Simulation summary

According to HSE06+D3(BJ), InGaSSe in P3m1 has a volume of 24.3 Å³/atom.